At the r2SCAN on HSE06 geometries level, V(In) in ZB InP (charge 0, spin 1/2, about Cs symmetry, nucleus: P with 4 In at 2.54 to 2.60 Å, 2.6 Å from the atom with the most spin, mean of 2 alike) (remark: a lower, rearranged state exists; the state is in doubt; the isotropic part lacks core polarization) shows an isotropic hfcc a(³¹P) of 172 MHz and a dipolar ³¹P hyperfine coupling T (A∥ = A_iso + 2T) of 16.3 MHz. At the PBEsol on HSE06 geometries level, a vacancy of Ga next to a vacancy of P in zinc-blende GaP (F-43m) (charge +2, spin 1, about Cs symmetry, nucleus: P with 3 Ga at 2.35 to 2.36 Å, with the most spin) (remark: the isotropic part lacks core polarization; in a test radical the isotropic part was over 25% off the all-electron value) shows an isotropic hfcc a(³¹P) of 196 MHz and a dipolar ³¹P hyperfine coupling T (A∥ = A_iso + 2T) of 71.6 MHz.